r2SCAN+rVV10 run on Tl₂HgI₈ in C2/m finished: EFG Vzz (Tl) = 16.5 ×10²¹ V/m², Tl-site field-gradient asymmetry parameter = 0.44
r2SCAN+rVV10 run on Rb5ICl4 in C2/m finished: EFG Vzz (I) = 3.45 ×10²¹ V/m², I-site field-gradient asymmetry parameter = 0.72, I quadrupolar coupling constant CQ (absolute value) = 57.4 MHz, max. NQR freq. (I) = 15.9 MHz
r2SCAN meta-GGA run on LaRhGa in Pnma finished: EFG Vzz (Ga) = -5.28 ×10²¹ V/m², Ga-site field-gradient asymmetry parameter = 0.70, Ga quadrupolar coupling constant CQ (absolute value) = 21.8 MHz, max. NQR freq. (Ga) = 11.8 MHz
r2SCAN+U run on PbNiIn2O6 in R3 finished: EFG Vzz (Pb) = 9.20 ×10²¹ V/m², Pb-site field-gradient asymmetry parameter = 0.00, EFG Vzz (Ni) = 0.00 ×10²¹ V/m²
r2SCAN+rVV10 run on C9H9NNaO7PS in P-1 finished: EFG Vzz (N) = -6.40 ×10²¹ V/m², N-site field-gradient asymmetry parameter = 0.20, N quadrupolar coupling constant CQ (absolute value) = 3.16 MHz, max. NQR freq. (N) = 2.53 MHz, EFG Vzz (S) = -23.1 ×10²¹ V/m², S-site field-gradient asymmetry parameter = 0.79
r2SCAN meta-GGA run on gallium(III) fluoride (GaF₃) in R3̄c finished: EFG Vzz (Ga) = -0.45 ×10²¹ V/m², Ga-site field-gradient asymmetry parameter = 0.00, Ga quadrupolar coupling constant CQ (absolute value) = 1.84 MHz, max. NQR freq. (Ga) = 0.921 MHz, EFG Vzz (F) = 14.6 ×10²¹ V/m², F-site field-gradient asymmetry parameter = 0.24
r2SCAN meta-GGA run on Ta₆NbIr in Cmmm finished: EFG Vzz (Nb) = 9.02 ×10²¹ V/m², Nb-site field-gradient asymmetry parameter = 0.13, Nb quadrupolar coupling constant CQ (absolute value) = 69.8 MHz, max. NQR freq. (Nb) = 11.6 MHz
r2SCAN meta-GGA run on LiNb₂O₅ in Cmcm finished: EFG Vzz (Li) = 0.09 ×10²¹ V/m², Li-site field-gradient asymmetry parameter = 0.29, Li quadrupolar coupling constant CQ (absolute value) = 0.089 MHz, max. NQR freq. (Li) = 0.045 MHz, EFG Vzz (Nb) = 5.07 ×10²¹ V/m², Nb-site field-gradient asymmetry parameter = 0.79
r2SCAN+rVV10 run on Ba(NH₃)₂Se₂ in P1̄ finished: EFG Vzz (Ba) = -8.96 ×10²¹ V/m², Ba-site field-gradient asymmetry parameter = 0.14, Ba quadrupolar coupling constant CQ (absolute value) = 51.1 MHz, max. NQR freq. (Ba) = 25.6 MHz, EFG Vzz (N) = -7.38 ×10²¹ V/m², N-site field-gradient asymmetry parameter = 0.01
r2SCAN meta-GGA run on Sc4Ti2Sn3C3 in C2/c finished: EFG Vzz (Ti) = 3.20 ×10²¹ V/m², Ti-site field-gradient asymmetry parameter = 0.34, Ti quadrupolar coupling constant CQ (absolute value) = 19.1 MHz, max. NQR freq. (Ti) = 4.05 MHz
r2SCAN+rVV10 run on Ba₃Ac₂UAs₆ in C2/m finished: EFG Vzz (Ac) = 9.16 ×10²¹ V/m², Ac-site field-gradient asymmetry parameter = 0.04
r2SCAN meta-GGA run on PtAl₆Si₂ in P6̄2m finished: EFG Vzz (Si) = 1.44 ×10²¹ V/m², Si-site field-gradient asymmetry parameter = 0.00
r2SCAN+rVV10 run on C₁₅H₂₀Cl₂SiZr in P1̄ finished: EFG Vzz (Zr) = 3.18 ×10²¹ V/m², Zr-site field-gradient asymmetry parameter = 0.38, Zr quadrupolar coupling constant CQ (absolute value) = 13.5 MHz, max. NQR freq. (Zr) = 3.95 MHz, EFG Vzz (Si) = 2.74 ×10²¹ V/m², Si-site field-gradient asymmetry parameter = 0.77
r2SCAN meta-GGA run on Ba₃SrTa₂O₉ in P6₃/mmc finished: EFG Vzz (Sr) = -10.4 ×10²¹ V/m², Sr-site field-gradient asymmetry parameter = 0.00, Sr quadrupolar coupling constant CQ (absolute value) = 76.5 MHz, max. NQR freq. (Sr) = 12.7 MHz, EFG Vzz (Ta) = 14.3 ×10²¹ V/m², Ta-site field-gradient asymmetry parameter = 0.00
r2SCAN meta-GGA run on Ni7Sn in Fm-3m finished: EFG Vzz (Sn) = 0.00 ×10²¹ V/m²
r2SCAN+rVV10 run on C₁₂H₁₄Br₂SiZr in C2/c finished: EFG Vzz (Br) = 17.5 ×10²¹ V/m², Br-site field-gradient asymmetry parameter = 0.71, Br quadrupolar coupling constant CQ (absolute value) = 130 MHz, max. NQR freq. (Br) = 70.5 MHz